Simulation summary

With ωB97M-V//ωB97X-D3(BJ), we obtain for the gas-phase dissociation AuCl(PMe3)⁺ → Au(PMe3)⁺ + Cl (remark: not checked against measurements) an E_diss at 0 K of 1.35 eV.
With HSE06 on r²SCAN geometries, we obtain for an O atom (bonded to 1 In, 1 Ga and 1 Zn at 1.87 to 2.15 Å) in amorphous In-Ga-Zn oxide (In:Ga:Zn = 2:2:1) (defect-free, quenched sample 8) (remark: such values missed their lab check; a learned potential made the glass) a nuclear quadrupole coupling constant C_Q of ¹⁷O of 5.19 MHz.
With PBEsol on r²SCAN geometries, we obtain for Ca on Al's site at the inversion domain boundary of the type IDB* on (10-10) in AlN in P63mc (charge -1) (remark: not checked against measurements) an E_seg at the site nearest the fault plane, negative for binding of -0.144 eV.
Calculations on the gas-phase reaction RuCp2 → RuCp + Cp with a collision-limit estimate on CCSD(T)//PBE0-D3(BJ) with Lindemann falloff (remark: not checked against measurements) yield a log10 of the upper-bound first-order rate constant (s⁻¹) at 300 °C under 100 Pa of N2 of -33.3.
Calculations on an O vacancy near the interface of amorphous Al2O3 on amorphous SiO2 (3.0 Å into the amorphous SiO2 from interface 2, at a site bonded to 2 Si, Fermi level at the VBM of amorphous Al2O3, against O2 molecules) with HISS (remark: one site in one model; not checked against measurements) yield an E^f (q = +1) of 2.95 eV and an E^f (q = 0) of 5.94 eV.
With r²SCAN + spin-orbit coupling + Boltzmann transport with a constant relaxation time, we obtain for BaPtCd2 in Cmcm (r2SCAN structure, axes a < c < b) (remark: the same calculation in r2SCAN missed its lab check on Hall coefficients for a constant mean free path; a component's sign depends on the scattering that is assumed; so anisotropic that a polycrystal's value can lie far from the mean) a normal Hall coefficient at 295 K (low field along a, negative for n-type conduction) of 3.62 ×10⁻¹⁰ m³/C, an ordinary Hall coefficient for B ∥ b and ωcτ ≪ 1 at 295 K (RH < 0 for electrons) of 4.05 ×10⁻¹⁰ m³/C, a low-field ordinary RH (295 K, H ∥ c) of -0.071 ×10⁻¹⁰ m³/C and a directional mean of the ordinary Hall coefficient for ωcτ ≪ 1 at 295 K (RH < 0 for electrons) of 2.53 ×10⁻¹⁰ m³/C.
With r²SCAN with HSE06 band edges, we obtain for Ca at a substitutional site in Ge (remark: a further charge may be stable; this method missed its lab check) a maximum stable charge state of 0.00 e and a lowest stable net charge of -2 e.
With r²SCAN+rVV10, we obtain for rutile TiO2 with 1 Al for Ti and 1 F for O in 8 formula units (lowest arrangement found, (101) film clamped to the lattice of MoO2, space group P1, the ideal rutile cell's axes) (remark: not checked against measurements; functionals disagree on how polar it is; for one orientation of the dopants; the cell is polar, so this may be a frozen ferroelectric's response; undoped rutile TiO2 comes out much too soft; includes local shifts around the defects) an ionic polarization calculated from formal charges of 8.7 μC cm⁻².
Calculations on the elementary step MoO(CH3)Cl3* + * → MoOCl3* + CH3* on Mo(110) with rev-vdW-DF2 (remark: a lower path, on which other bonds change too, may exist; a reactant or product has no intact minimum) yield a stretched Mo-C bond length in the TS geometry (bond breaking) of 2.58 Å, a transition-state imaginary-mode wavenumber with immobile slab atoms, sign dropped of 25 cm^-1 and a net QTAIM charge on the adsorbate in the transition state of -1.85 e.
Calculations on the gas-phase reaction IrCp(CO)2 + NH3 → Ir(NH2)(CO)2 + CpH with r²SCAN-D4//PBE0-D3(BJ) (remark: not checked against measurements; the saddle lies below the separated products; the barrier from the reactants' complex may be much higher) yield a one-step enthalpic barrier at 298 K, measured from the isolated reactants of 94.2 kJ mol⁻¹.
With r²SCAN with a full core hole, we obtain for an O atom (neighbours Zn at 1.88 Å (which has 3 O), Ga at 1.97 Å (4 O), Zn at 2.04 Å (4 O), Zn at 2.07 Å (4 O); 2.38 Å from the defect) at an O vacancy (charge +2; the missing O was bonded to 1 Ga and 3 Zn; nearest metals Ga at 2.1 Å, Zn at 2.4 Å, Zn at 2.4 Å, Zn at 2.6 Å and Zn at 2.9 Å) in amorphous InGaZnO_x (In/Ga/Zn molar ratio 1/3/6) (remark: such values missed their lab check; a learned potential made the glass; includes a lasting rearrangement of the glass) an O K-edge NEXAFS onset shift referenced to the same atom without the defect of 0.44 eV and a defect-induced shift of the same atom's O K-edge absorption centroid of -0.32 eV.
With r²SCAN+rVV10, we obtain for a ferroelectric Pca2_1 Hf0.5Zr0.5O2(001) film sandwiched between W(110) electrodes under short-circuit conditions (8 cation planes thick, ordered alloy, bcc W strained to fit the film, abrupt single-domain model, polarization counted from cubic fluorite, with Ti in place of all the outermost cations at its top interface, polarized away from the top interface) (remark: not checked against measurements) a normal component of the electric field within the film (negative if directed against the polarisation) of 0.9 MV/cm.
With TASK, we obtain for a Ge dangling bond (O_3≡Ge•) near the nitrided GeO2/Ge(001) interface (5.1 Å into the a-GeO2 from interface 1) (remark: one site in one model; one charge is only metastable; the defect moves or rebonds away from this site; the same calculation in HSE06 missed its lab check) an energy of the +1/0 charge transition level above the valence-band maximum of germanium of -0.07 eV.
Calculations on La2O3 in P-3m1, trigonal (A-type structure, in tension along [0001], other stresses relaxed) with DFT-r2SCAN yield a lowest normal-mode frequency of a small supercell at tensile strain ε = 15% (centre-of-mass translations omitted, negative for an unstable mode) of 1.38 THz.
With scalar-relativistic r²SCAN, we obtain for an isolated pair of neutral B and Xe atoms (lowest electronic state found) an energy of the highest occupied orbital at an internuclear distance of 0.15 Å of -2.37 eV, an energy of the highest occupied orbital at an internuclear distance of 0.2 Å of -1.38 eV, an energy of the highest occupied orbital at an internuclear distance of 0.25 Å of -2.08 eV, an energy of the highest occupied orbital at an internuclear distance of 0.3 Å of -1.69 eV, an energy of the highest occupied orbital at an internuclear distance of 0.35 Å of -2.67 eV and an energy of the highest occupied orbital at an internuclear distance of 0.4 Å of -2.90 eV.
With r²SCAN + Kubo-Greenwood on PBEsol geometries, we obtain for TaC (amorphous) (melt-quenched, static structure) (remark: this method missed its lab check on glasses; some light atoms bonded to each other; a learned potential made the glass) a residual resistivity of 220 μΩ cm.
With a collision-limit estimate on ωB97M-V//PBE0-D3(BJ), we obtain for the gas-phase reaction SbBr2 → SbBr + Br (remark: not checked against measurements) a log10 of an upper bound on the high-pressure rate constant in s⁻¹ at 200 °C of -12.4, a log10 of an upper bound on the high-pressure rate constant in s⁻¹ at 300 °C of -7.6 and a log10 of an upper bound on the high-pressure rate constant in s⁻¹ at 400 °C of -4.2.
Calculations on the gas-phase silylation Rh(hfac)(CO)2 + SiH4 → Rh(SiH3)(CO)2 + Hhfac (Hhfac: hexafluoroacetylacetone (enol), hfac: hexafluoroacetylacetonate) with r²SCAN-D4//ωB97X-D3(BJ) (remark: not checked against measurements) yield an enthalpy of reaction at 298 K of 123.5 kJ mol⁻¹.
With ωB97M-V/SMD//B3LYP-D4 with no outer waters, we obtain for the aqueous conversion of [Y(C4H4O6)(H2O)5]⁺ (dodecahedral, singlet, ligand bound by 1 alcohol OH and 2 carboxyl O, protonated at alcohol O and coordinated alcohol O) to [Y(C4H4O6)(H2O)4]⁺ (capped trigonal prismatic, singlet, ligand bound by 1 alcohol OH and 2 carboxyl O, protonated at alcohol O and coordinated alcohol O) (balanced by liquid water; ligand, in any protonation state: L-tartrate) (remark: not checked against measurements) a standard Gibbs energy change at 25 °C of 10.8 kJ mol⁻¹.
With rev-vdW-DF2, we obtain for solid Cu(C7H11N2)(C5H12Si) (C7H11N2 has SMILES CC([NH-])=CC1=NCCC1, C5H12Si has SMILES C=C[Si](C)(C)C) (molecular solid crystallizing in P21/c, primitive cell containing 4 formula units) an average Cu-N bond distance of 1.907 Å, an average Cu-C bond distance of 1.989 Å, a closest intermolecular C···H contact of 2.72 Å, a shortest intermolecular d(H···H) of 2.20 Å, a closest intermolecular N···H contact of 2.69 Å and a closest intermolecular Cu···C contact of 3.50 Å.
With r²SCAN+rVV10, we obtain for the MgO(100)-supported Pt_5 cluster (bare support) (most favorable stacked or standing-up configuration) a shortest Pt-Pt distance in the cluster of 2.48 Å, a nearest-neighbor distance to a surface O atom of 2.06 Å, a cluster charge by Bader (QTAIM) partitioning of -0.79 e, a cluster net spin magnetic moment from Hirshfeld analysis of 0.1 μ_B and a cluster adhesion energy referenced to the unrelaxed gas-phase cluster in its supported shape (positive means bound) of 5.54 eV.
With HSE06 ΔSCF on r²SCAN geometries, we obtain for an O atom (neighbours Ga at 1.85 Å (which has 4 O), Zn at 1.89 Å (4 O), In at 2.05 Å (5 O); 3.82 Å from the defect) at an O vacancy (charge +2; the missing O was bonded to 1 In and 2 Ga; nearest metals Ga at 1.7 Å, Ga at 2.1 Å, In at 2.8 Å, Zn at 3.0 Å and Ga at 3.4 Å) in amorphous InGaZnO_x (In/Ga/Zn molar ratio 1/4/1) (remark: not checked against measurements; a learned potential made the glass; without the cell's charged background, about 0.2 eV higher per unit of positive charge) an O 1s binding energy relative to the average for oxygen in the defect-free film of -0.68 eV.
With RPBE//rev-vdW-DF2, we obtain for the reaction CCHCO* → CHC* + CO* on Ir(111) precovered with 4.8 CH3C per nm² (1.03 nm² cell) (remark: not checked against measurements) a reaction energy at infinite separation of the adsorbed species of -0.15 eV.
With DFT-PBEsol, we obtain for Pca21-phase ZrO2 doped with 3.12% La and 3.12% Gd (cation-site basis) and containing 1.56% compensating O vacancies (O-site basis) (zero external stress, single Zr30LaGdO63 SQS cell, concerted ferroelectric switching via tetragonal geometry) (remark: not checked against measurements) a transition-state energy for polarization switching, relative to the initial polar state of 34.7 meV per formula unit, an energy difference between the reversed and initial states at fixed dopant positions of 24.2 meV per formula unit and a spontaneous polarization Ps (half the switched charge along c) of 47.9 μC cm⁻².
Calculations on SiC in F-43m (in shear on (111) along [1-10], other stresses relaxed) with DFT-r2SCAN yield an E_strain at shear strain γ = 21% of 217.9 meV/atom, an E_strain at shear strain γ = 24.5% of 288.6 meV/atom, an E_strain at shear strain γ = 28% of 365.1 meV/atom, an E_strain at shear strain γ = 31.5% of 445.7 meV/atom, an E_strain at shear strain γ = 35% of 528.1 meV/atom and an E_strain at shear strain γ = 38.5% of 610.3 meV/atom.
Calculations on In-site Be in ordered In0.125Al0.875N in Cm, monoclinic (alloy with ordered site occupancies) with r²SCAN with HSE06 band edges + a polaron self-interaction correction (remark: the host's gap may be too narrow; this method missed its lab check) yield an ε(0/-) − Ev of 1.32 eV and an Ec − ε(0/-) of 3.21 eV.
With PBEsol on r²SCAN geometries, we obtain for Al on Ti's site (2.0 Å into the amorphous Al2O3 from the electrode's outer plane; nearest its centre are Al at 0.0 Å, O at 1.8 Å and O at 1.8 Å) in a stack of a-Al2O3 between two TiN(001) contacts (5.2 extra O/nm²) (remark: atoms' shifts narrowly missed their lab check; one small model of the interface; the stack has a lower, rebuilt form; includes a wider rearrangement of the stack; atoms move off their sites) a change in O 1s binding energy on introducing the defect (initial-state model, single atom, lower in value of 2 kinds of site 1.8 Å from the defect centre) of -0.30 eV, a defect-induced initial-state O 1s binding-energy shift for one atom 1.8 Å from the defect center (higher-valued of 2 site types at that distance) of 1.56 eV, an initial-state shift in the 1s binding energy of one oxygen atom caused by the defect centered 1.9 Å away of 0.21 eV, a change in O 1s binding energy on introducing the defect (initial-state model, single atom, lower in value of 2 kinds of site 2.0 Å from the defect centre) of 0.07 eV, a defect-induced initial-state O 1s binding-energy shift for one atom 2.0 Å from the defect center (higher-valued of 2 site types at that distance) of 0.26 eV and an initial-state shift in the 1s binding energy of one nitrogen atom caused by the defect centered 2.0 Å away of -0.30 eV.
With r²SCAN+rVV10, we obtain for antipolar o-HfO2 (Pbca) with Ce substituted at 6.25% of the cation sites (in-plane lattice fixed to the polar phase's (111) plane at -3% biaxial strain, most stable orientation of this phase, one Hf30Ce2O64 special quasirandom structure) (remark: not checked against measurements) a relative energy (polar Pca2_1 film = 0) of -17.3 meV per formula unit.
Calculations on a neutral Li atom interacting with a neutral Ti atom in vacuum (lowest state found, head-on (180° c.m. scattering), c.m. energies) with scalar-relativistic PBE0 (remark: not checked against measurements) yield a r_min(E = 1000 eV) of 0.2535 Å and a r_min(E = 3000 eV) of 0.1385 Å.
With HSE06 on r²SCAN geometries, we obtain for an extra Mo atom in silicon-rich hydrogenated amorphous silicon nitride (SiN:H) with 13% H (charge 0, mean over cells) (remark: not checked against measurements; the glass is a bond-switching model; a lower path may be missing) an energy barrier to migrate 10 Å from the most stable site of 4.13 eV.
With PBEsol ΔSCF on r²SCAN+rVV10 geometries, we obtain for a C atom (bonded to H, 2 C and Hf; one of 5 alike) of intact adsorbed HfCp(NMe2)3 on clean, distorted cubic TaN(100) surface (surface coverage 0.65 nm⁻²) (remark: its lab check passed, but had no case like this; the thin slab distorts; the surface is metastable, as it has a lower form; the slab is probably too thin, so it may be 0.4 eV off; a bond of the surface opens; the hole is probably overscreened in this small cell; a charge-transfer final state, so the main line may lie higher) a C 1s core-electron binding energy (CEBE) from EF on a scale anchored to one measured line of 285.18 eV.
Calculations on an O atom (bonded to 3 In and 1 Zn; 3.86 Å from the defect) at an O vacancy holding two H (charge 0; as two H on metals; the missing O was bonded to 3 In and 1 Zn; nearest metals In at 2.1 Å, Zn at 2.1 Å, In at 2.2 Å, In at 2.6 Å and Zn at 2.9 Å) in amorphous In-Zn oxide (In:Zn = 1:3) with HSE06 on r²SCAN geometries (remark: such values missed their lab check; a learned potential made the glass) yield a nuclear quadrupole coupling constant C_Q of ¹⁷O of -4.25 MHz.